Calculated properties

crystal & space group & theory & remark & magnetic moment [μB/atom] \\
\hline
orthorhombic BaSi$_{2}$ & - & HSE06 & - & 0.00 \\
La$_{7}$Ag$_{8}$ScO$_{16}$ & P$\bar{1}$, triclinic & r2SCANh & - & 0.00 \\
Ti$_{2}$Si & I4/mcm, tetragonal & r²SCAN & - & 0.00 \\
YTa3N6 & Pnma & LDA & - & 0.00 \\
LuFe$_{6}$Sn$_{6}$ & P6/mmm, hexagonal & r²SCAN & - & 0.00 \\
Fe$_{2}$GaO$_{2}$(BO$_{3}$) & Pbam, orthorhombic & r2SCAN+U & the magnetic order is undecided & 0.44 \\
Ni$_{3}$IrSb$_{8}$ & P2/m, monoclinic & r²SCAN & - & 0.00 \\
Bi$_{2}$SeS$_{2}$ & R$\bar{3}$m, rhombohedral & r2SCAN+rVV10 & - & 0.00 \\
RbBa$_{2}$Bi$_{5}$ & Cmc2$_{1}$, orthorhombic & r2SCAN+rVV10 & - & 0.00 \\
Hf$_{15}$Ti$_{16}$MnAl$_{16}$ & P$\bar{3}$m1, trigonal & r²SCAN & - & 0.00 \\
Ta5Al3C & P63/mcm & r²SCAN & - & 0.00 \\
Ru2VGa & Fm-3m & PBEsol & - & 0.00 \\
HfP$_{4}$O$_{12}$ & Pbcn, orthorhombic & r²SCAN & - & 0.00 \\
RbInTe$_{2}$ & I$\bar{4}$2d, tetragonal & r²SCAN & - & 0.00 \\
Pd$_{2}$Se$_{3}$ & Pmmn, orthorhombic & r²SCAN & - & 0.00 \\
Sr2PdGa & Amm2 & r2SCAN+rVV10 & - & 0.00 \\